the gas-phase ligand exchange NbCl5 + SiH(CH3)3 → NbHCl4 + SiCl(CH3)3 / r2SCAN-D4//ωB97X-D3(BJ) (remark: not checked against measurements) / H(products) − H(reactants) at 298 K -2.5 kJ/mol
monoclinic HfO₂ (P2₁/c, no. 14), N-Si pair (N_O–Si_Hf), charge 0, spin 1/2, on the O site with 4 Hf at a mean 2.20 Å, about C1 symmetry, nucleus: Si with 3 O at 1.65 to 1.71 Å and 1 N at 1.77 Å, part of the defect, 1.77 Å from the atom with the most spin / HSE06 (remark: this charge is never the stable one; the isotropic part lacks core polarization) / ²⁹Si isotropic hf coupling (A_xx + A_yy + A_zz)/3 40.0 MHz / anisotropic ²⁹Si hyperfine constant b (A∥ = a + 2b) 0.94 MHz
orthorhombic Si₂Ti (Fddd, no. 70), (113)-oriented surface, outer planes as cut: Si/Si/Si/Si at depths of 0.0/0.6/0.8/1.4 Å, axes: 4.8 × 8.3 × 8.5 Å / optB88-vdW//rev-vdW-DF2 (remark: not checked against measurements; in this method the crystal is unstable against its neighbouring phases) / surface energy (at mid-range chemical potentials) 1.86 J/m^2
aqueous conversion of [BiF(H2O)7]²⁺ (dodecahedral, singlet) to [BiF(H2O)6]²⁺ (pentagonal bipyramidal, singlet), liquid water as the balancing species / ωB97M-V/SMD//B3LYP-D4 with no outer waters (remark: not checked against measurements) / standard ΔG at 25 °C 8.3 kJ/mol
interstitial O in amorphous In-Ga-Zn oxide (In:Ga:Zn = 1:2:1), at a site where it rests at charge 0 as a peroxide ion, with O bonded to Ga at 1.91 Å, Ga at 2.11 Å, and O bonded to Ga at 1.95 Å, Zn at 2.03 Å, Fermi level at the conduction band minimum, against ½O2 / r²SCAN (remark: a learned potential made the glass; not checked against measurements, and a related check on crystals missed; one site in one model; includes a lasting rearrangement of the glass) / defect formation energy, q = -2 -0.97 eV
amorphous InGaZnO4 of low density (5.24 g/cm³), Ga atom (bonded to 3 O; to 4 O without the defect; 2.76 Å from the defect) at an O vacancy (charge +2; the missing O was bonded to 2 Ga and 1 Zn; nearest metals Ga at 2.3 Å, Ga at 2.8 Å, Zn at 3.4 Å and In at 4.0 Å) / LAK on r2SCAN geometries (remark: such values missed their lab check; a learned potential made the glass) / C_Q(⁷¹Ga) 60.6 MHz
the gas-phase dissociative ionization e⁻ + SiCl3(dmp) → SiCl3 + dmp⁺ (rearranged) + 2 e⁻, dmp: 3-dimethylaminopropyl / B2GP-PLYP-D3(BJ)//ωB97X-D3(BJ) (remark: not checked against measurements) / thermochemical onset at 0 K 8.82 eV
amorphous In-Ga-Zn oxide (In:Ga:Zn = 4:2:3), Zn atom (bonded to 4 O; 3.16 Å from the defect) at interstitial H (charge +1; as a hydroxyl; nearest metals Zn at 2.3 Å, Zn at 2.6 Å, Zn at 2.7 Å, In at 2.8 Å and In at 2.8 Å) / r²SCAN (remark: not checked against measurements; a learned potential made the glass; without the cell's charged background, about 0.2 eV higher per unit of positive charge; with the core hole its sign may differ) / Zn 1s binding energy shift without final-state effects, relative to the Zn average in the defect-free film -0.16 eV / Zn 1s binding energy shift in the initial-state approximation, relative to the same atom without the defect 0.06 eV
a 6-atom Al cluster on bare θ-TaN(0001), ending in Ta, unreacted with the surface / r2SCAN+rVV10 (remark: this method missed its lab check; the program warned about an electronic state; the slab's magnetism may be an artefact) / energy of the heaped or upright form less the flat-lying form 1.65 eV
monoclinic Al₇InN₈ (Cm, no. 8), W interstitial, ordered alloy / HSE06 (remark: a lower state may be missing; a charge may not be stable; a further charge may be stable; this method missed its lab check) / maximum stable charge state 6 e
Ru(CH2CHCHCH2) adsorbed on Ru(10-11) / optB88-vdW//rev-vdW-DF2 (remark: the same calculation in rev-vdW-DF2 missed its lab check) / formation energy E_f with respect to solid ruthenium and gaseous CH₄ and H₂ 2.97 eV
monoclinic HfO₄Zr (Pc, no. 7), Sc-H pair (Sc_Hf–Hᵢ), orthorhombic (polar), alternately stacked (001) planes of Hf and Zr, defect charge +1, C1 point symmetry / HSE06 at r2SCAN's lattice / H-O bond distance at the defect site 0.972 Å / H···O distance from the defect H atom to the nearest acceptor it points toward 1.884 Å